Computed values

compound	symmetry	method	bulk modulus [GPa]
EuCuZnP2 (europium copper zinc phosphide)	P3m1	r²SCAN	82